We ran DFT (PBEsol) on AlAuZnO4 (#160) (at 4 gigapascals) and found that its cell volume per atom is 11.1 Å³/atom. We ran r2SCAN meta-GGA on CsMnI3 (cesium manganese iodide) (#194) (ε_biax = -3.6% in the (0001) plane) and found that its calculated minimum direct energy gap is 2.728 eV. When Pt3FePd4 (#139) is calculated with DFT (PBEsol), the formation energy from the elements is -0.08 eV per atom. When InScN2 (#12) is calculated with DFT-LDA (remark: doubtful: it includes the strain energy of another functional's geometry), the formation energy from the elements is -1.16 eV per atom. We ran BLYP on In2PAs (Pm) (Pm order with 56% unlike pairs) (remark: doubtful: it includes the strain energy of another functional's geometry) and found that its E − E(Pm order, 44% unlike pairs) is -1.706 meV per atom. We ran SevenNet-0+D3(BJ) (machine-learned potential) on Ga6In2Se5S3 (#156) (+0.8% axial strain in the [11-20] direction) and found that its E_strain is 0.327 meV per atom and its uniaxial normal stress (compression negative) is 0.525 GPa. We ran r2SCAN meta-GGA on TiHf3O8 (#38) (with the lattice vectors of Hf3ZrO8) (remark: doubtful) and found that its orientationally averaged effective hole mass (harmonic average) is 1.565 m_e. When SnSi3O8 (Cmmm) is calculated with HSE06@PBE, the calculated minimum direct energy gap is 5.502 eV.